calcium hexaboride (CaB₆) [Pm3̄m], constrained to the LaB₆ lattice / r²SCAN / mean nearest-neighbor separation 1.875 angstrom / average distance from the Ca site to its 24 nearest neighbors 3.054 angstrom